DFT results

At the LAK level, a (110) surface slab of InP (about 8 Å thick) shows an E_vac − E_CBM of 3.78 eV. At the DFT (PBE) level, the (110) surface plane of tetragonal TaTiRu₂ (P4/mmm) (4.4 Å film) shows an average nearest-neighbor distance ⟨d_NN⟩ of 2.578 Å, a vertical distance between the film's topmost and bottommost nuclei of 2.175 Å and a minimum distance between any two atoms of 2.575 Å.